Computed values

When a neutral Pb vacancy in O1 Pb3 Zr5 (space group #193) (periodic cell with 36 atoms) is calculated with WC, the near-Fermi-level density of states (DOS, window half-width ≈ 0.4 eV) is 0.641 states/eV per atom.